Simulation summary

Calculations on the elementary step MoOCl4* → MoCl4* + O* on B-covered Mo(110) with 23.2 preadsorbed B atoms per nm² (A = 1.12 nm²) with harmonic transition-state theory on r2SCAN+rVV10//rev-vdW-DF2 (remark: the same calculation in rev-vdW-DF2 missed its lab check on clean surfaces' barriers; an earlier saddle may be higher; may be too fast, as any rise to the separated fragments isn't counted) yield a log10 of the reactive uptake coefficient per gas-surface collision at T = 300 °C of 0.0.
With harmonic transition-state theory on rev-vdW-DF2, we obtain for dissociation of adsorbed O2 into 2 adsorbed O atoms on Ru(0001) at an O precoverage of 11.8 nm⁻² (A = 1.02 nm²) (remark: this method missed its lab check on clean surfaces' barriers; any barrier to entering the layer is left out) a log10 of the reactive sticking probability at 300 °C, assuming no blocking by the layer of 0.0.